DFT results

compound & system & theory & remark & distance between the attacked Hf and the leaving N [Å] & d(Hf–N) between the attacked atom and the N from the molecule [Å] & r(N_mol···H_transferred) [Å] & distance of the transferred hydrogen atom from the leaving nitrogen atom [Å] \\
\hline
Hf2Si2O5N2 glass & reaction Hf-N + NH3 → Hf-NH2 + H-N of one molecule with one Hf-N bond, at one 2.33 Å bond picked as typical, with the attacked Hf bonded to 6 O and 1 N, and the leaving N to 1 Si and 3 Hf at angles of 90°, 101° and 114° to the bond, with the molecule beside it, before it reacts & r²SCAN+rVV10 & a learned potential made the glass; other bonds change too & 3.41 & 4.10 & 1.02 & 4.66 \\